TiNbRu2 in Fm-3m, at 10 GPa by GGA-PBE -> mean Fermi velocity ⟨vF⟩ 3.434 10⁵ m/s
tetragonal VMoN₂ in P4/mmm, no. 123, at 9 GPa by revTPSS (remark: doubtful) -> mean Fermi velocity ⟨vF⟩ 3.976 10⁵ m/s, largest on-site spin moment 0.760 μB